DFT results

* bare W(110) vs. amorphous Si3N4, NH2 and NH densities 4.3 and 4.3 nm⁻², initial uptake of Mo(CO)6 after the inhibitor 1-hexyne (100 Pa; a layer with a one-molecule gap in each cell wherever it stays), at 10 Pa precursor: transition-state theory on optB88-vdW//r2SCAN+rVV10 (no better than guessing on published processes) (remark: r2SCAN+rVV10 missed its lab check on sticking probabilities; first steps on ideal surfaces, not a film's selectivity; one patch of a glass that a learned potential made; the slab has a lower form; this approach missed its lab check on selectivity; uptake on W(110) is rough) log10 of the uptake rate ratio of W(110) to Si3N4 at 150 °C -17.4, log10 of the uptake rate ratio of W(110) to Si3N4 at 250 °C -14.6, log10 of the uptake rate ratio of W(110) to Si3N4 at 350 °C -12.6